First-principles data

| Compound | Space group | Case | Functional | Remark | Conduction-band effective mass [m0] |
|---|---|---|---|---|---|
| thiourea (CH4N2S) | No. 62 | P = 8 GPa | r2SCAN+D3(BJ) | - | 1.14 |
| ScOI | No. 59 | - | MVS | - | 1.34 |
| NaNbO3 | Pm-3m | at 2 GPa | DFT-r2SCAN | doubtful | 0.42 |
| ordered Si0.375Ge0.625O2 | No. 1 | P = 6 GPa | DFT-r2SCAN | - | 0.45 |
| BiSn2LaO6 | No. 148 | - | DFT-r2SCAN | - | 0.84 |
| ordered Sr0.8Ca0.2Te | No. 166 | - | DFT-r2SCAN | - | 0.36 |
| PbInScBr6 | No. 149 | - | DFT-PBEsol | - | 2.89 |
| C10H9BrClNO2 | No. 4 | P = 4 GPa | rVV10 | - | 2.55 |